compound & symmetry & case & functional & thermopower S with 1e+18 carriers/cm³ at 600 K [μV/K] & thermopower S with 1e+19 carriers/cm³ at 600 K [μV/K] & thermopower S with 1e+20 carriers/cm³ at 600 K [μV/K] & thermopower S with 1e+21 carriers/cm³ at 600 K [μV/K] \\
\hline
tetragonal Sr$_3$SiO$_5$ & P4/ncc & electrons as charge carriers & r²SCAN + SOC & -474 & -280 & -114 & -73 \\